Calculated properties

Crystal  System  Method  Remark  Isotropic Al-27 hyperfine coupling constant of the atom with the largest spin density, charge state +1 [MHz]
O vacancy near the amorphous Al2O3/β-Ga2O3(-201) interface  3-coordinated site (all Al) in amorphous Al2O3, 5.4 Å away from interface 2  DFT-HSE06  one site in one model; this method missed its lab check  1067.7
vacant O site near the boundary between non-crystalline ZrO2 and non-crystalline Al2O3  distance to interface 1 = 0.9 Å, in a-Al2O3, nearest neighbors 2 × Al, 1 × Zr  DFT-HSE06  one site in one model; this method missed its lab check  966.7
an O vacancy near the interface of amorphous Al2O3 on amorphous InGa3Zn2O8  3.2 Å into the amorphous Al2O3 from interface 1, at a site bonded to 4 Al  DFT-HSE06  one site in one model; this method missed its lab check  237.9
vacant O site near the boundary between non-crystalline Al2O3 and non-crystalline InGaZn4O7  3-coordinated site (all Al) in amorphous Al2O3, 4.1 Å away from interface 1  DFT-HSE06  one site in one model; this method missed its lab check  752.8